First-principles data

Compound & Case & Theory & Remark & min. d(P–Ir), adsorbate P to surface Ir [angstrom] \\
\hline
PH3 adsorbed on bare IrO2(110) & coverage 0.83 per nm², intact & rev-vdW-DF2 & the thin slab distorts; at best metastable, as a reacted form is lower in r2SCAN+rVV10 & 2.27 \\